1. AlIr2Sc in No. 225: r2SCAN magnetic moment 0.00 Bohr magnetons per atom
2. Ir7Mg in No. 225: r2SCAN magnetic moment 0.00 Bohr magnetons per atom
3. HfZr4N in C2/c: r2SCAN magnetic moment 0.00 Bohr magnetons per atom
4. Be8VSi7As12P4 in No. 1: r2SCANh magnetic moment 0.00 Bohr magnetons per atom
5. triiron aluminide in No. 166: r2SCAN magnetic moment 1.81 Bohr magnetons per atom; vs experimental value: Fe3Al (Fm-3m): saturation moment per atom = 1.3 μB
6. Y4ScIn3As8O32 in No. 121: B3LYP magnetic moment 0.00 Bohr magnetons per atom
7. G-phase Al16Co7Ti6: r2SCAN magnetic moment 0.13 Bohr magnetons per atom
8. double perovskite RhZnLa2O6: r2SCAN (remark: the magnetic order is undecided) magnetic moment 0.10 Bohr magnetons per atom
9. GaNiLa2 in No. 11: revTPSS magnetic moment 0.00 Bohr magnetons per atom
10. Cs7BaHg4Ge4Te16 in C2: HSEsol magnetic moment 0.00 Bohr magnetons per atom
11. K4MgBr6 in R-3c: r2SCAN+rVV10 magnetic moment 0.00 Bohr magnetons per atom
12. Th2Y in No. 164: r2SCAN+D4 magnetic moment 0.00 Bohr magnetons per atom